Relaxed structures from a DFT study of interstitial Au in GaAs (F-43m)

They can include metastable forms and reference structures, such as a clean host or a free molecule. Learned potentials proposed many of the starting structures, and made any amorphous part.

A periodic cell (As128AuGa128, charge +1), relaxed in r2SCAN:
257
Lattice="-11.3357 11.3357 11.3357 11.3357 -11.3357 11.3357 11.3357 11.3357 -11.3357" pbc="T T T"
Ga 11.337 8.5 -8.493
Ga 8.509 11.328 -8.497
As 7.082 7.086 -7.082
As 12.755 7.082 -7.083
As 9.922 9.915 -7.08
As 7.097 12.74 -7.08
Ga 5.668 5.671 -5.665
Ga 11.336 5.671 -5.666
Ga 8.501 8.501 -5.666
Ga 14.166 8.501 -5.666
Ga 5.671 11.328 -5.669
As 7.095 4.261 -4.251
As 12.751 4.253 -4.252
As 9.92 7.087 -4.251
As 7.084 9.917 -4.251
As 12.75 9.917 -4.251
As 4.258 12.741 -4.245
Ga 16.996 2.841 -2.84
Ga 5.685 2.854 -2.829
Ga 8.508 5.674 -2.832
Ga 14.167 5.67 -2.838
Ga 5.665 8.502 -2.838
Ga 11.33 8.507 -2.836
Ga 2.839 11.326 -2.829
Ga 8.495 11.342 -2.839
Ga 5.662 14.175 -2.834
As 1.419 1.439 -1.396
As 7.088 1.42 -1.416
As 18.407 1.43 -1.414
As 9.922 4.249 -1.418
As 4.248 4.256 -1.419
As 15.584 4.253 -1.422
As 7.079 7.085 -1.424
As 12.75 7.087 -1.423
As 4.255 9.915 -1.412
As 9.911 9.926 -1.424
As 1.423 12.741 -1.41
As 7.079 12.758 -1.418
As 4.234 15.603 -1.434
As 1.412 18.425 -1.382
Ga 0.009 0.024 0.028
Ga 5.693 0.008 0.026
Ga 8.505 2.836 -0.002
Ga 14.174 2.817 -0.02
Ga 2.839 2.854 0.018
Ga 0.003 5.671 0.001
Ga 5.66 5.674 -0.007
Ga 11.338 5.67 -0.009
Ga 2.83 8.502 -0.003
Ga 8.488 8.511 -0.017
Ga 14.167 8.5 -0.009
Ga -0.001 11.328 0.003
Ga 5.668 11.34 0.001
Ga 2.833 14.175 -0.005
Ga 8.497 14.169 0.001
Ga 0 16.997 0.032
Ga 5.662 17.004 -0.005
As 1.415 -1.413 1.427
As 7.097 -1.421 1.429
As 18.408 -1.414 1.43
As -1.42 1.429 1.43
As 4.251 1.42 1.421
As 9.916 1.404 1.405
As 15.587 1.413 1.414
As 7.071 4.249 1.404
As 12.755 4.23 1.395
As 1.416 4.261 1.428
As -1.415 7.086 1.415
As 4.243 7.085 1.412
As 9.904 7.089 1.391
As 1.416 9.917 1.417
As 7.086 9.922 1.418
As -1.413 12.74 1.429
As 4.249 12.758 1.412
As 9.915 12.751 1.418
As 1.423 15.579 1.429
As 7.079 15.588 1.412
As -1.421 18.422 1.427
Ga 5.671 -2.833 2.841
Ga 11.337 -2.836 2.834
Ga 16.995 -2.836 2.843
Ga 2.835 0.006 2.841
Ga 8.509 -0.005 2.842
Ga 14.171 -0.007 2.828
Ga 0.001 2.842 2.843
Ga 5.665 2.836 2.837
Ga 11.344 2.807 2.81
Ga 17.029 2.808 2.826
Ga 14.284 5.553 2.768
Ga -2.827 5.666 2.828
Ga 2.835 5.674 2.84
Ga 8.468 5.692 2.801
Ga 0.002 8.501 2.834
Ga 5.651 8.511 2.821
Ga 11.326 8.511 2.784
Ga -2.83 11.328 2.842
Ga 2.828 11.342 2.828
Ga 8.509 11.328 2.841
Ga -0.001 14.166 2.841
Ga 5.668 14.169 2.83
Ga -2.84 17.002 2.841
Ga 2.839 16.998 2.844
As 12.808 7.028 4.067
As 7.073 1.404 4.248
As 12.751 1.407 4.247
As 9.847 4.197 4.18
As -4.241 7.086 4.247
As 7.058 7.089 4.237
As 4.243 9.926 4.244
As -4.238 12.764 4.248
As 7.086 12.751 4.248
As 7.084 -4.25 4.253
As 12.75 -4.251 4.253
As 4.246 -1.421 4.251
As 9.922 -1.422 4.255
As 15.581 -1.417 4.255
As 1.415 1.419 4.254
As 4.249 4.249 4.255
As 15.628 4.209 4.273
As -1.417 4.256 4.255
As 1.416 7.087 4.253
As -1.412 9.915 4.255
As 9.936 9.901 4.268
As 1.416 12.753 4.253
As -1.414 15.591 4.251
As 4.255 15.582 4.255
Ga 11.27 5.494 5.603
Ga 5.665 -5.664 5.668
Ga 8.501 -2.836 5.669
Ga 14.166 -2.835 5.669
Ga 0.001 0 5.67
Ga 5.659 -0.009 5.67
Ga 11.337 -0.009 5.67
Ga -2.827 2.831 5.667
Ga 2.831 2.833 5.671
Ga 8.477 2.807 5.677
Ga 14.176 2.802 5.669
Ga -5.636 5.661 5.669
Ga 0.001 5.671 5.669
Ga 5.658 5.67 5.67
Ga -2.825 8.5 5.67
Ga 2.831 8.507 5.663
Ga 8.451 8.511 5.659
Ga 0.002 11.336 5.669
Ga 5.651 11.349 5.659
Ga -5.641 11.36 5.677
Ga -2.825 14.178 5.67
Ga 2.83 14.172 5.668
Au 12.039 7.799 6.371
As 7.079 -7.078 7.085
As 12.75 -7.079 7.083
As 9.92 -4.251 7.083
As 15.584 -4.25 7.083
As 4.248 -4.249 7.084
As 7.082 -1.42 7.083
As 12.755 -1.419 7.088
As -1.415 1.417 7.085
As 4.241 1.406 7.084
As 9.915 1.407 7.084
As -4.239 4.244 7.091
As 7.062 4.23 7.087
As 12.748 4.216 7.08
As 1.416 4.253 7.083
As 9.734 7.028 7.141
As -7.05 7.089 7.08
As -1.415 7.082 7.088
As 4.245 7.087 7.082
As -4.241 9.922 7.084
As 1.416 9.917 7.083
As 7.058 9.933 7.081
As -7.064 12.775 7.087
As -1.415 12.755 7.083
As 4.243 12.758 7.085
Ga 11.338 -8.492 8.5
Ga 8.508 -5.669 8.496
Ga 14.167 -5.664 8.5
Ga 5.668 -2.837 8.499
Ga 11.336 -2.835 8.499
Ga 2.828 -0.006 8.503
Ga 8.496 -0.007 8.504
Ga 0 2.837 8.498
Ga 5.647 2.817 8.507
Ga 11.336 2.802 8.508
Ga -2.825 5.663 8.507
Ga 2.829 5.67 8.5
Ga 14.147 5.69 8.48
Ga -5.636 8.501 8.509
Ga 0.001 8.501 8.499
Ga 5.658 8.5 8.5
Ga -2.827 11.341 8.504
Ga 2.835 11.329 8.496
Ga 8.468 11.369 8.478
Ga 0.003 14.169 8.499
Ga 8.435 5.553 8.616
Ga -8.388 11.402 8.616
Ga 11.27 8.567 8.676
As 9.922 -7.083 9.921
As 7.095 -4.25 9.909
As 12.751 -4.25 9.917
As 4.252 -1.421 9.917
As 9.922 -1.417 9.914
As 1.416 1.422 9.912
As 7.082 1.413 9.92
As -1.414 4.246 9.923
As 4.245 4.253 9.916
As -4.239 7.079 9.926
As 1.416 7.086 9.917
As 7.062 7.082 9.94
As -1.417 9.915 9.914
As 4.249 9.915 9.921
As 1.416 12.742 9.909
As 9.941 4.209 9.961
As -7.043 9.896 9.961
As 9.847 9.99 9.973
Ga 8.505 -8.5 11.334
Ga 5.685 -5.673 11.315
Ga 8.51 -2.836 11.328
Ga -0.009 0.013 11.319
Ga 5.665 -0.003 11.334
Ga 2.828 2.841 11.328
Ga 0 5.672 11.333
Ga -2.827 8.503 11.339
Ga 2.831 8.499 11.337
Ga 0.001 11.327 11.328
Ga 5.665 11.332 11.334
Ga 8.493 2.808 11.361
Ga 5.647 5.663 11.353
Ga -8.495 8.501 11.368
Ga 8.477 8.493 11.363
As 7.088 -7.086 12.75
As 4.271 -4.253 12.73
As 1.413 -1.403 12.727
As 7.098 -1.414 12.741
As 4.253 1.43 12.74
As 1.416 4.258 12.748
As 7.082 4.25 12.757
As -7.078 7.079 12.765
As -1.415 7.085 12.753
As 4.241 7.085 12.763
As 1.415 9.916 12.751
Ga 5.695 -2.843 14.146
Ga 2.809 0.033 14.136
Ga 5.665 2.836 14.173
Ga -0.009 2.851 14.156
Ga -2.841 5.673 14.163
Ga 2.828 5.666 14.176
As 4.304 -1.346 15.515
As 1.413 1.443 15.573
As -1.424 4.258 15.58
As 4.252 4.253 15.59
Ga 3.007 -2.769 16.939
Ga -0.009 0.05 16.995
Ga 2.831 2.843 17.006
Ga -2.848 2.851 16.995
Ga -0.006 5.67 16.998
As -1.431 1.443 18.417
As 1.473 -1.232 18.477
